DFT results

GaN, Na dopant on a Ga site, charge 0, spin 1, about Cs symmetry, nucleus: Ga with 4 N at 1.93 to 1.94 Å, 1.94 Å from the atom with the most spin, mean of 2 alike, the lower in isotropic coupling's size of 2 such by PBEsol on HSE06 geometries -> nuclear quadrupole coupling constant (NQCC) of gallium-69 11.1 MHz, Voronoi spin population of the atom -0.002 electrons
β-Ga2O3, F-N pair (F(O)–N(O)), charge +1, spin 1/2, on the O site with 3 Ga at a mean 1.91 Å and the O site with 3 Ga at a mean 1.87 Å, about C1 symmetry, nucleus: Ga with 4 O at 1.83 to 1.89 Å, 3.41 Å from the atom with the most spin by PBEsol on HSE06 geometries -> nuclear quadrupole coupling constant (NQCC) of gallium-69 19.0 MHz, Voronoi spin population of the atom -0.001 electrons